Calculated properties

When Tl4Ag2Hg5Te8 [P-1] is calculated with r2SCAN+rVV10, the bulk modulus K is 30 GPa.
We ran r2SCAN+U on Cr2O3 [P6322] and found that its bulk modulus K is 227 GPa. As measured, Cr2O3 (R-3c) has a bulk modulus of 232.5 GPa.